Computed values

Zn2LaAs2 (P-3m1); r2SCAN; ΔHf -0.81 eV per atom
TiAuNiAl (F-43m); r2SCAN; ΔHf -0.49 eV per atom
CaCd2Zn2Te5 (Imm2); r2SCAN; ΔHf -0.74 eV per atom
Ta3Nb5Pt2 (Amm2); MS1; ΔHf -0.25 eV per atom
PtRuCuAl3 (Pmm2); vdW-DF-cx; ΔHf -0.21 eV per atom
Li2HgSiSe4 (I-42m); rev-vdW-DF2; ΔHf -0.70 eV per atom
RhCu3 (Pmm2); PET-MAD-S 1.6 (machine-learned potential); ΔHf 0.04 eV per atom
Be2HgZnTe4 (P3m1); r²SCAN+D3(BJ); ΔHf -0.34 eV per atom
Rb2KTlBr4 (P2/m); N12; ΔHf -1.48 eV per atom
SrCoSi (P4/nmm); PET-OMat-S (machine-learned potential); ΔHf -0.47 eV per atom
calcium nitride chloride (Ca2NCl) (R-3m); optB88-vdW (remark: doubtful: it includes the strain energy of another functional's geometry); ΔHf -1.87 eV per atom
RhPdCuAl (F-43m); PBEsol; ΔHf -0.61 eV per atom
Ca4Al3GaO10 (C2/m); LAK (remark: doubtful: it includes the strain energy of another functional's geometry); ΔHf -3.15 eV per atom
WHfZrO6 (P312); LDA; ΔHf -3.09 eV per atom
ScTiCu4ZnAl (P4/mmm); PBEsol; ΔHf -0.31 eV per atom
AuCu2PSe4 (I-42m); optB88-vdW; ΔHf 0.02 eV per atom
Hf2NbN2 (R-3m); HSE06; ΔHf -1.22 eV per atom
ZrMoN (P31m); revTPSS (remark: doubtful: it includes the strain energy of another functional's geometry); ΔHf -0.88 eV per atom
ScInSb2Te6 (R3m); r²SCAN+rVV10; ΔHf -0.50 eV per atom
SnC7Si4 (P1); HSE06 (remark: doubtful: it includes the strain energy of another functional's geometry); ΔHf 0.62 eV per atom
matlockite (PbFCl); PBEsol; ΔHf -1.82 eV per atom; vs observed: formation enthalpy -534.7 kJ/mol (298 K)
CsKHgF6 (P3m1); r2SCAN; ΔHf -1.94 eV per atom
Ti8LiPtCu2 (C2/m); BEEF-vdW; ΔHf -0.18 eV per atom
SnPbCd2SeTe3 (Pm); HSE06; ΔHf -0.45 eV per atom